At the r²SCAN+rVV10 level, substitutional vanadium on the titanium site (site 2 of 2) in HfTi2SiO8 (Cmm2) (1 out of 4) shows a net spin magnetic moment per cell of 1 μB and a maximum local spin moment of 0.833 μB.
At the r2SCAN level, the neutral niobium vacancy (V_Nb) in ferroelectric lithium metaniobate (40-atom simulation cell) shows a net spin magnetic moment per cell of 5.001 μB and a maximum local spin moment of 0.935 μB.
At the r2SCAN level, W substituting for Al (4-fold site) in Ca2Al2O5 (Ima2) (1 in 8) shows a net spin magnetic moment per cell of 1 μB.
At the PBEsol level, substitutional gold on the magnesium site (Au_Mg) (next to 2 S and 4 Se) in ordered MgS0.8Se0.2 (I4/mmm) (1 out of 25) (remark: doubtful) shows a net spin magnetic moment per cell of 0.103 μB and a maximum local spin moment of 0.027 μB.
According to r²SCAN+D3(BJ)-ATM, the neutral cesium vacancy (V_Cs) in CsRbTe (F-43m) (24-atom simulation cell) has a net spin magnetic moment per cell of 1 μB and a maximum local spin moment of 0.138 μB.
According to PBEsol, substitutional niobium on the tin site (Nb_Sn) in ilmenite-type calcium metastannate (1 out of 8) (remark: doubtful: the cell isn't fully relaxed) has a net spin magnetic moment per cell of 0.481 μB and a maximum local spin moment of 0.156 μB.
At the PBEsol level, the neutral phosphorus vacancy (V_P) (site 2 of 4) in ordered In0.25Al0.75P (R3m) (32-atom simulation cell) (remark: doubtful) shows a net spin magnetic moment per cell of 0.333 μB and a maximum local spin moment of 0.024 μB.
According to rVV10, neutral platinum on the sulfur site (Pt_S) (next to 3 Mn) in Mn3PtS8 (R-3m) (24-atom simulation cell) has a net spin magnetic moment per cell of 18 μB and a maximum local spin moment of 2.902 μB.
At the HSEsol level, substitutional bismuth on the niobium site (Bi_Nb) (site 1 of 2) in ZrNb2MoS8 (P3m1) (1 out of 6) (remark: doubtful) shows a net spin magnetic moment per cell of 3.779 μB.
According to r²SCAN+rVV10, Fe substituting for Cd in CdCN2 (R-3m) (1 in 13) has a net spin magnetic moment per cell of 4 μB and a maximum local spin moment of 3.557 μB.
According to PBEsol+SOC, the neutral aluminum vacancy (V_Al) in BaMnAl3 (Pm-3m) (40-atom simulation cell) (remark: doubtful) has a net spin magnetic moment per cell of 2.557 μB and a maximum local spin moment of 1.711 μB.
According to PBEsol, substitutional arsenic on the zinc site (As_Zn) in wolframite-type zinc molybdenum oxide (1 out of 4) has a net spin magnetic moment per cell of 1 μB.